Computed values

## CaPa2N4 (Pnma, orthorhombic)
DFT-r2SCAN results
remark: without LO-TO splitting
maximum zone-center phonon frequency (no LO-TO splitting): 708 cm-1

## KMnSb (P4/nmm, tetragonal)
DFT-HSE06 results
calculated direct gap E_g^dir: 1.77 eV

## PbHfO3 (P4/mbm, tetragonal)
a calculation of effective masses (r²SCAN on HSE06's structure, without spin-orbit coupling) results
smallest principal effective mass of holes: 0.62 m0
largest principal effective mass of holes: 1.44 m0
separation ΔE between the top valence band and the next lower band at the hole band edge: 0.63 eV
minimum energy separation to the next conduction band for states near the CBM: 0.00 eV
closest approach in energy of the top valence band to the next lower band around the VBM: 0.56 eV

## rhombohedral K2Sn2O3 (R-3m, rhombohedral), element: K
PBEsol, harmonic results
lowest zone-centre optic phonon wavenumber calculated with PBEsol (negative when imaginary): -73 cm-1
PBEsol maximum zone-center phonon frequency without the nonanalytic term: 695 cm-1
min ω_ph(q) over cell-doubling q (PBEsol, < 0 if imaginary): -73 cm-1
GGA-PBEsol frequency of the leading phonon instability (negative, 0 if absent): -73 cm-1
upper edge of the PBEsol phonon spectrum: 728 cm-1

## ordered Mg2.5Hg0.5Ga1.5Al0.5 (R3m, rhombohedral), wavelength: 800, thickness: 10
DFT-PBE results
chroma: 5
planar-surface α_s: 14 %
luminous transmittance in daylight (10 nm film): 17 %
width of the photon-energy interval showing hyperbolic behaviour: 0.00 eV
difference in reflectivity between polarization directions at a wavelength of 800 nm: 0 points

## PbBiO2Br (Amm2, orthorhombic)
DFT-r2SCAN results
calculated bandgap energy: 2.48 eV
experiment: PbBiO2Br (I4/mmm): band gap = 2.47 eV

## ZnIn2Br4 (P2_1, monoclinic)
r²SCAN+rVV10 results
net spin moment: 0.00 μ_B/atom

## Zn12Sb2S15 (Cm, monoclinic)
DFT-HSE06 results
calculated bandgap energy: 2.28 eV